DFT results

Rb2Li2TeSe (Imma, #74), +1% uniaxial strain along [001] by PBEsol (remark: without LO-TO splitting) → ω_max(Γ) 341 1/cm
YAl (Pm-3m, #221) by r2SCAN → a-axis lattice constant 3.601 Å, volumetric mass density 4.120 g cm⁻³, mean NN distance 3.119 Å, average bond length from Y to its 8 closest atoms 3.119 Å [measured: a = 3.754 Å (CsCl type, 298 K); YAl (Cmcm): density = 3.921 g/cm³ (X-ray density)]
LiMnSb (P4/nmm, #129) by HSE06 (remark: not the ground state) → calculated band gap 0.00 eV
Ga6P5Sb (P3m1, #156) by PBEsol → bulk modulus B0 75 GPa
Ca2GeSe3 (P-3m1), on the lattice of Ca2SnSe3 by LDA → calculated band gap 1.43 eV
Rh2PtNiAl4 (R-3m, #166), +1.5% shear strain between [1-100] and [0001] by HSEsol → average DOS within approximately ±0.2 eV of the Fermi level 0.383 states/eV per atom, energy relative to the unstrained structure -1.232 meV per atom, shear stress τ -1.916 GPa
HfZrCS (P-6m2, #187) by r2SCAN → a-axis lattice constant 3.403 Å, lattice parameter c 12.11 Å, volumetric mass density 8.577 g cm⁻³, mean NN distance 2.393 Å
CH4 (C2/c, #15), at 8 GPa by HSE06+D3 → maximum first-shell bond length around hydrogen 1.081 Å, volume strain εV -37.60 %
SiSeSF5 (Cm, #8) by LDA (remark: doubtful: it includes the strain energy of another functional's geometry) → ΔE_mix vs. C2/m SiSe2F5 and C2/m SiS2F5 -6.172 meV per atom
YPd2Al (P6_3/mmc, #194), at 6 GPa by r2SCAN → average volume per atom 17.8 A^3/atom
TiNbGa2 (P4/mmm, #123) by r2SCAN → ab-plane ρ × λ 12.35 10⁻¹⁶ Ω m², (ρλ)_c 10.93 10⁻¹⁶ Ω m²
TiWRu4Al2 (P4/mmm, #123) by r2SCAN → average DOS within approximately ±0.2 eV of the Fermi level 0.065 states/eV per atom
GaInAsSb (P3m1, #156), +0.75% biaxial strain in the (11-20) plane by PBEsol → average volume per atom 28.7 A^3/atom
LiTaOsSn (F-43m, #216) by HSE06 → calculated minimum direct energy gap 2.178 eV
BeZn3S4 (I-42m, #121) by AM05+U → conduction-band effective mass 0.23 mₑ
K2RuO2F (P-3m1) by PET-OMat-S (machine-learned potential) → average volume per atom 14.6 A^3/atom
MgCd7SSe7 (P3m1, #156), -0.5% biaxial strain in the (0001) plane by DD-PBE0 → calculated band gap 1.79 eV
CaCu2In (P4/mmm, #123) by PBEsol (remark: without LO-TO splitting) → ω_max(Γ) 230 1/cm
Mg4PdSn (I422, #97) by r2SCAN → volumetric mass density 4.232 g cm⁻³, mean NN distance 2.836 Å, a-axis lattice constant 6.901 Å, lattice parameter c 5.312 Å, average distance from the Sn site to its 10 nearest neighbors 2.872 Å
SrSn5 (P6/mmm, #191) by PBEsol → electrical resistivity at 300 K 29.0 μΩ·cm
Ba2LuPO6 (Fm-3m, #225) by PET-MAD-S 1.6 (machine-learned potential) (remark: without LO-TO splitting) → ω_max(Γ) 758 1/cm
InAl2GaAsSb3 (Pm, #6) by PBEsol → average volume per atom 28.6 A^3/atom
HgZn2Se3 (Imm2, #44) by PBEsol → min. optical phonon freq. at Γ (imag. as negative) 33.21 1/cm, lattice thermal conductivity at 300 K, averaged over x, y and z 3.067 W/m·K, average κL at 300 K (isotopically pure) 3.096 W/m·K
PtNi3 (R-3m, #166) by LDA → average DOS within approximately ±0.2 eV of the Fermi level 1.727 states/eV per atom, average electron speed at the Fermi level 2.535 10⁵ m/s, near-EF spin polarization -75.15 %, largest atomic spin magnetic moment 0.678 μB
MoPt2Co (P4/mmm, #123) by PBEsol (remark: doubtful: differences from other cells or methods may come from unequal k-meshes, smearings or other settings) → elastic stiffness c44 174.2 GPa
NiZrF6 (R-3m, #166), on the lattice of PdZrF6 by r2SCAN (remark: doubtful: it relaxed to a cell whose proportions differ from the given one's by over 8%; without LO-TO splitting) → ω_max(Γ) 697 1/cm
Ga4SnSb2Te (I-42m, #121) by r2SCAN → average volume per atom 29.4 A^3/atom
Rb3KNa4S4 (I4mm) by r2SCAN → formation energy from the elements -1.29 eV/atom
MgAgAl (Cmcm, #63) by r2SCAN → volumetric mass density 4.763 g cm⁻³, mean NN distance 2.725 Å, a-axis lattice constant 4.343 Å, b lattice parameter 9.754 Å, lattice parameter c 5.240 Å, average distance from the Ag site to its 11 nearest neighbors 2.856 Å
HfGeN2O (I4mm) by PBEsol (remark: without LO-TO splitting) → ω_max(Γ) 857 1/cm
Rb2SrCdCl6 (Fm-3m) by r2SCAN+D3(BJ) (remark: without LO-TO splitting) → ω_max(Γ) 300 1/cm
CdBeSSe (Pmn2_1, #31), +0.8% biaxial strain in the (001) plane by PBEsol → static relative permittivity 9.4